Compound, Space group, Theory, Formation energy [eV atom⁻¹], expt.
Hf2Si2TeSe, P4mm, r2SCAN+rVV10, -1.0, -
Fe23RuS47Te, Pm, r²SCAN, -0.5, -
NaPd4Si4, I422, r²SCAN, -0.5, -
CsHfN4Re, R-3m, r2SCAN+rVV10, -0.8, -
K2S2SeTi, C2/c, r2SCAN+rVV10, -1.5, -
B16Pb3Zr10, P3m1, r²SCAN, -0.9, -
C4HfSbScZr3, P63mc, r²SCAN, -1.0, -
O2Ti, P321, r²SCAN, -3.3, "O2Ti (phase not stated): formation enthalpy = -224.6 kcal/mol, or -3.247 eV/atom"
CuSbSe, Imm2, r²SCAN, 0.0, -
CdNTi2, P-3m1, r²SCAN, -1.1, -
O32Sm2Sr29, I4/mmm, r²SCAN, -3.0, -
Ba4GeMn8O27Sr5, R-3m, r²SCAN, -2.6, -
B6O12U, R-3, r²SCAN, -2.6, -
Al3IrTe6, P-31c, r2SCAN+rVV10, -0.3, -
Sr12BiTa7O32, P1, HSE06, -2.9, -
AuO4S, Pbca, HSE06+D3, -0.8, -